First-principles data

- monoclinic sodium tungsten molybdenum oxide Na₂WMoO₆ in #14: r²SCAN+U hole mass 3° off the ab-plane normal 1.7 m_0, hole effective mass m_h* at 3° from [100] 3.1 m_0, hole mass along the b-axis 3.3 m_0
- HgAl2TeSe3 in P1: r²SCAN+rVV10 effective mass of holes at an angle of 9° to [10−1] 0.49 m_0, hole effective mass at 2° from the normal to the ac plane 1.4 m_0, effective mass of holes at an angle of 19° to [101] 3.6 m_0
- hexagonal lanthanum zinc phosphide LaZn₃P₃ in #176: r2SCAN meta-GGA effective hole mass parallel to the ab plane 0.61 m_0, m_h* along c 0.16 m_0
- rhombohedral potassium zinc chloride K₄ZnCl₆ in #167: r²SCAN+rVV10 effective hole mass parallel to the ab plane 6.0 m_0, m_h* along c 13 m_0
- C11H13NO in P21: r²SCAN+rVV10 m* of holes at 6° from the c-axis 3.1 m_0, hole mass along the b-axis 6.6 m_0, hole effective mass m_h* at 6° from the (100) normal 7.1 m_0
- triclinic LaAlO₃ (lanthanum aluminate) in #2: r2SCAN meta-GGA effective mass of holes at 16° to the b-axis 4.6 m_0, hole mass 19° off the ab-plane normal 8.1 m_0, hole effective mass m_h* at 3° from the (100) normal 25 m_0
- orthorhombic lanthanum copper tin selenide LaCuSnSe₃ in #63: r²SCAN+rVV10 hole mass along the b-axis 0.87 m_0, hole effective mass along the a axis 1.0 m_0, m_h* along c 3.9 m_0
- monoclinic C₁₃H₁₇BrO₅S in #4: r²SCAN+rVV10 hole mass along the b-axis 4.3 m_0, hole effective mass m_h* at 15° from the (100) normal 28 m_0
- Pb2InTaO6 in C2/m: r2SCAN meta-GGA hole mass along the b-axis 0.92 m_0, hole effective mass m_h* at 3° from the (100) normal 1.3 m_0, m* of holes at 3° from the c-axis 2.8 m_0
- monoclinic thallium silver indium chloride TlAgInCl₆ in #5: r²SCAN+rVV10 effective mass of holes at an angle of 2° to [10−1] 2.6 m_0, effective mass of holes at an angle of 4° to [101] 3.1 m_0, hole mass along the b-axis 5.2 m_0
- monoclinic magnesium manganese sulfide MgMn₂S₄ in #10: r2SCAN meta-GGA effective mass of holes at an angle of 21° to [101] 0.84 m_0, hole mass along the b-axis 1.1 m_0, hole effective mass m_h* at 22° from [100] 2.5 m_0
- trigonal sodium magnesium rhodium hydride NaMg₂RhH₈ in #164: r2SCAN meta-GGA effective hole mass parallel to the ab plane 1.8 m_0, m_h* along c 2.2 m_0
- trigonal thallium rhodium fluoride Tl₂RhF₆ in #164: r2SCAN meta-GGA effective hole mass parallel to the ab plane 4.0 m_0, m_h* along c 36 m_0
- Sr2FeWO6 in P-1: r²SCAN+U effective mass of holes at an angle of 3° to [1−1−1] 16 m_0, hole effective mass m_h* at 2° from [100] 25 m_0
- monoclinic CeVO₃ (cerium(III) vanadium(III) oxide) in #14: r²SCAN+U hole mass along the b-axis 22 m_0, m* of holes at 14° from the c-axis 34 m_0, hole effective mass m_h* at 14° from the (100) normal 42 m_0
- orthorhombic zinc manganese oxide Zn₃Mn₂O₇ in #36: r²SCAN+U hole effective mass along the a axis 6.5 m_0, m_h* along c 7.2 m_0, hole mass along the b-axis 9.1 m_0
- CsMn4As3 in P4/mmm: r2SCAN meta-GGA effective hole mass parallel to the ab plane 0.65 m_0, m_h* along c 48 m_0
- monoclinic NbCrCaSrO₆ in #7: r²SCAN+U hole effective mass m_h* at 13° from [100] 11 m_0, hole mass along the b-axis 12 m_0, hole mass 13° off the ab-plane normal 15 m_0
- monoclinic Cr₂PO₄I in #14: r²SCAN+U hole effective mass m_h* at 4° from [100] 10 m_0, hole mass along the b-axis 21 m_0
- tetragonal calcium titanium oxide CaTi₄O₉ in #85: r2SCAN meta-GGA effective hole mass parallel to the ab plane 3.2 m_0, m_h* along c 28 m_0
- rhombohedral francium rubidium silver phosphide FrRb₂Ag₃P₂ in #166: r²SCAN+rVV10 effective hole mass parallel to the ab plane 0.84 m_0, m_h* along c 1.1 m_0
- orthorhombic lead yttrium copper sulfide PbYCuS₃ in #62: r2SCAN meta-GGA hole mass along the b-axis 1.3 m_0, m_h* along c 1.7 m_0, hole effective mass along the a axis 4.4 m_0
- monoclinic strontium scandium molybdenum oxide Sr₄ScMoO₈ in #10: r²SCAN+U hole mass along the b-axis 28 m_0
- NaFeTiTe3 in P-1: r2SCAN meta-GGA hole effective mass m_h* at 2° from [100] 0.46 m_0, effective mass of holes at an angle of 18° to [01−1] 4.0 m_0, effective mass of holes at an angle of 21° to [1−1−1] 13 m_0